Simulation summary

When the reaction Mo(PhMe)2* + O* → Mo(cyclo[C(CH2)CHCHCHCHCH])(PhMe)* + OH* on Mo(110) precovered with 9.1 O per nm² (1.75 nm² cell) is calculated with rev-vdW-DF2 (remark: this method missed its lab check on clean surfaces' barriers; the barrier may be too high, as the path starts above the reactants' lowest state; it binds differently on the clean surface; the clean surface's cell may differ in width), the coverage-induced shift of the transition-state energy from its clean-surface value, both relative to the gas phase is 1.41 eV. We ran RPBE//rev-vdW-DF2 on RuOF4* → RuOF3* + F* on Ru(0001) precovered with 15.7 Zn/nm² (1.02 nm² cell) (remark: the barrier may be far too high, as the path may not begin at the reactant's lowest pose; it binds differently on the clean surface) and found that its coverage-induced shift of the transition-state energy from its clean-surface value, both relative to the gas phase is 2.15 eV.